A bromine substitutional on nitrogen in RuN2 (Pnnm) (1 in 16) was studied in LDA, where its average DOS within approximately ±0.4 eV of the Fermi level equals 0.476 states/eV per atom.

A cobalt substitutional on indium in chalcopyrite CuInSe2 (1 in 10) was studied in r²SCAN, where its energy of substitution equals 1.12 eV.

Within PET-MAD-S 1.6 (machine-learned potential), the (010) surface of Pd4Au3 (Immm) (9.9 Å film) is found to have a specific surface energy of 1.53 J/m2.

Within PBEsol, Cr2In4Se7S (Cm) is found to have an average DOS within approximately ±0.4 eV of the Fermi level of 0.295 states/eV per atom, a spin polarisation near the Fermi level of -0.46 %, a largest on-site spin moment of 2.952 μB and an E_mix (ref. CrIn2Se4 and CrIn2S4, both Imma) of 4.225 meV per atom.

Nb4VC5(110) surface (C2/m) (5.9 Å film) was studied in r²SCAN, where its nearest-neighbor distance averaged over all atoms equals 2.017 Å, its slab thickness between the outermost nuclei equals 4.958 Å and its min. internuclear distance equals 1.861 Å.

Ru substituting for Si (site 3 of 3) in Fe11Si5 (Pm-3m) (1 in 10) was studied in PBEsol, where its length of lattice vector a equals 5.532 Å, its mean distance between the dopant and its 8 nearest neighbours equals 2.439 Å and its ΔV/V (per-atom volumes) equals 1.643 %.

Bi substituting for Te in MgY2Te4 (I41/amd) (1 in 16) was studied in HSE06, where its calculated width of the largest electronic gap close to E_F equals 0.566 eV.

Within r²SCAN, YNi2Al2(100) surface (I4/mmm) (6.0 Å film) is found to have a nearest-neighbor distance averaged over all atoms of 2.449 Å, a slab thickness between the outermost nuclei of 4.261 Å and a min. internuclear distance of 2.244 Å.

Within r²SCAN+D3(BJ), a selenium substitutional on chlorine in Cs2TlTiCl6 (R-3) (1 in 18) is found to have a total spin moment per cell of 2 μB and a largest on-site spin moment of 0.869 μB.

Cd2Zn3S3Se2(11-20) surface (R3m) (6.0 Å film) was studied in HSE06, where its nearest-neighbor distance averaged over all atoms equals 2.382 Å, its slab thickness between the outermost nuclei equals 4.726 Å and its min. internuclear distance equals 2.267 Å.

KLi7O4 (P-43m) was studied in RPA@r²SCAN, where its formation energy equals -1.71 eV atom⁻¹.

Within r²SCAN, Cr2Ag2SbS6(010) surface (C2/m) (16.1 Å film) is found to have a largest on-site spin moment of 2.769 μB.